Calculated properties

DFT (PBEsol) predicts that PdFe [Pm-3m] (remark: not the ground state) has a near-Fermi-level density of states (DOS, window half-width ≈ 0.2 eV) of 1.442 states/eV per atom, a mean magnitude of the group velocity on the Fermi surface of 2.745 10⁵ m/s, a spin polarisation near the Fermi level of -85.51 %, an elastic modulus C11 of 126.2 GPa, an elastic modulus C12 of 213.9 GPa and an elastic modulus C44 of 86.06 GPa.
r2SCAN meta-GGA predicts that trigonal LuAgMo₂O₈ [P3̄m1] (at 15 GPa) has a V/N of 14 Å^3/atom.
PBEsol+DMFT gives rhombohedral Mn₂Co₄AlSn [R3̄m] (on the lattice of Mn2Co4AlGe) a maximum long-time d-shell magnetic moment in the paramagnetic phase of 3.272 μB and a maximum equal-time d-shell moment of 3.479 μB.
RS-DDH predicts that tetragonal CaB₂Se₄ [I4/m] has a calculated direct band gap of 3.646 eV.
PBEsol+D3(BJ) predicts that a two-dimensional crystal of AsSbSeTe₂ has a calculated direct band gap of 0.668 eV.
HSE06 hybrid DFT gives orthorhombic K₂CoTe₂ [Ibam] (spins ferromagnetic) a calculated E_gap of 0.0 eV.
DFT (PBEsol) predicts that trigonal Hf₃Zr₂NbN₆ [P3m1] (remark: without LO-TO splitting) has a highest phonon wavenumber at q = 0 (without LO–TO splitting) of 661 cm⁻¹.
vdW-DF-cx gives cubic Ba₂SrIrS₆ [Fm3̄m] (remark: doubtful: a missing or small moment may come from starting with too little spin, or none) a near-Fermi-level density of states (DOS, window half-width ≈ 0.2 eV) of 1.343 states/eV per atom.
HSE06+D3(BJ) gives monoclinic SbAs₃Se₆ [P2₁/m] a calculated E_gap of 0.9 eV.
PET-OMat-S (machine-learned potential) predicts that hexagonal Ta₂Nb₂MoP₅ [P6̄m2] (-0.75% uniaxial strain along [11-20]) has a total energy per atom referenced to zero strain of 0.505 meV/atom and a tension-positive uniaxial stress of -1.523 GPa.
DFT (PBEsol) predicts that rhombohedral NaNCO [R3m] (-2.4% biaxial strain in the (0001) plane) has a lowest Γ-point phonon frequency excluding acoustic modes (imaginary reported as negative) of 123.7 cm⁻¹, a mean clamped-ion dielectric constant of 2.234, a long-wavelength refractive index n∞ averaged over polarisation directions of 1.495 and an optical birefringence (extraordinary minus ordinary) of 0.262. Experimentally, unstrained NaNCO (F5_1 type, R3m) has a refractive index of 1.627 (at 589 nm, along c).
GFN1-xTB (tight binding) gives tetragonal Ge₉Sn [I4̄] (-1.6% biaxial strain in the (001) plane) a near-Fermi-level density of states (DOS, window half-width ≈ 0.2 eV) of 0.027 states/eV per atom, a total energy per atom referenced to zero strain of 4.367 meV/atom and a ⟨σ∥⟩ (tension positive) of -1.751 GPa.
DFT (PBEsol) gives hexagonal EuAuBi [P6₃/mmc] (on the lattice of EuCuBi) a highest spin magnetic moment among all atomic sites of 6.586 μB.
DFT (PBEsol) predicts that TiGa12 [Im-3] has a theoretical density of 6.628 g/cc, an avg. NN distance rNN of 2.774 Å, a lattice parameter a of 7.624 Å and a mean bond length between the Ti site and its 12 nearest neighbours of 2.774 Å.
DFT-LDA predicts that NbCo2Ag [Fm-3m] has a formation energy per atom of 0.1 eV/atom.
DFT-LDA gives trigonal CdHgZnSe₃ [P3m1] (remark: doubtful: the gap is so narrow that the bands may be crossed or inverted) a calculated direct band gap of 0.074 eV.